Calculated properties

CaO4 (P2/m) by LDA → lowest zone-center optical phonon frequency (negative if imaginary) 77.87 cm⁻¹
Co2NiSn (P4/mmm, #123), constrained to the Pd2NiSn lattice by GAM (remark: doubtful) → lowest zone-center optical phonon frequency (negative if imaginary) 89.60 cm⁻¹
PaRu2In (Fm-3m, #225), biaxial ε∥ = +1.6%, (001) plane by PBEsol → lowest zone-center optical phonon frequency (negative if imaginary) 90.07 cm⁻¹
Ti2FeIr2PdZn2 (P-4m2, #115) by PET-OMat-S (machine-learned potential) → lowest zone-center optical phonon frequency (negative if imaginary) 98.13 cm⁻¹
BaPbCl4 (P4/mmm, #123) by PET-MAD-S 1.6 (machine-learned potential) → lowest zone-center optical phonon frequency (negative if imaginary) 28.67 cm⁻¹
CuCNO (P63mc, #186) by SevenNet-0 (machine-learned potential) → lowest zone-center optical phonon frequency (negative if imaginary) -120.2 cm⁻¹
VMo2SiN2 (P4mm, #99) by PET-OMat-S (machine-learned potential) → lowest zone-center optical phonon frequency (negative if imaginary) -77.68 cm⁻¹
LaSH (P-6m2, #187) by WC → lowest zone-center optical phonon frequency (negative if imaginary) 207.3 cm⁻¹
MnNi2Al5 (I4/mmm, #139) by PBEsol → lowest zone-center optical phonon frequency (negative if imaginary) 147.9 cm⁻¹
LaNbP2 (R-3m) by PET-MAD-S 1.6 (machine-learned potential) → lowest zone-center optical phonon frequency (negative if imaginary) 105.6 cm⁻¹
CBr3F (Pnma, #62), pressure: 1.5 GPa by rVV10 → lowest zone-center optical phonon frequency (negative if imaginary) 24.24 cm⁻¹
Sb2Se2S (R3m) by rev-vdW-DF2 → lowest zone-center optical phonon frequency (negative if imaginary) 52.89 cm⁻¹